Y2Pt3AlGe4 in P-4m2, Si_Ge (site 3 of 3), 1 in 16 by PET-MAD-S 1.6 (machine-learned potential) => energy of substitution -0.43 eV
YZr5Ti6Ir6 in P-1, far pair by GGA-PBEsol (remark: doubtful: the cell, or its vacuum, may be too small for this result) => energy of the pair relative to the two isolated defects 0.006 eV
RbKCd2As2 in P-3m1 by HSE06 => calculated largest energy gap near the Fermi level 0.477 eV, calculated E_LUMO − E_HOMO 0.477 eV
Zr2Fe3Ni in P63/mmc, neutral V_Zr, 36-atom cell by BEEF-vdW (remark: doubtful) => DOS within ~0.4 eV of EF 1.004 states/eV per atom, degree of spin polarisation around EF 1.44 %, total spin moment per cell 0.478 μ_B, maximum local spin moment 1.773 μ_B
HfTiN2 in C2/m, (100) surface, 4.6 Å film by PET-OMat-S (machine-learned potential) => surface energy per unit area 2.54 J/m^2
NbIr in Pmma, Zr_Nb (site 1 of 2), 1 in 12 by MACE-MPA-0 (machine-learned potential) => energy of substitution -0.31 eV
GaAlB2P4 in Cm, (010) surface, 7.0 Å film by BEEF-vdW (remark: doubtful: it includes the strain energy of another functional's geometry) => surface energy per unit area 0.93 J/m^2
B4P2AsSb in R3m by vdW-DF2 => mh* (harmonic average over directions) 0.324 m0
rock-salt CdSe, In_Cd, 1 in 27 by GGA-PBEsol => DOS within ~0.4 eV of EF 0.203 states/eV per atom
HfTiMoPd in P4mm by BLYP => DOS within ~0.2 eV of EF 0.659 states/eV per atom, mean magnitude of the group velocity on the Fermi surface 3.484 10⁵ m/s
BiTeS in C2/m, (001) face, 22.5 Å film by GGA-PBEsol => ionization energy 4.44 eV
NbMoN in P4/nmm, (100) face, 10.8 Å film by HSE06 => calculated energy gap 0.00 eV
Zn2Ga3AlIn2 in C2/m by HSE06 (remark: doubtful: it includes the strain energy of another functional's geometry) => Zn2Ga3Al3–Zn2Ga3In3 mixing energy (Immm endmembers as reference) 29.82 meV atom⁻¹
CaPtGe in P213, (001) face, 6.4 Å film by GGA-PBEsol => DOS within ~0.2 eV of EF 0.490 states/eV per atom
La2PtN2 in I4/mmm by GGA-PBEsol => lowest optical phonon frequency at Γ (imaginary shown as negative) 101.7 cm-1
Ta2CuCo3Al3 in Amm2 by mBEEF (remark: doubtful: it includes the strain energy of another functional's geometry) => E_f -0.31 eV per atom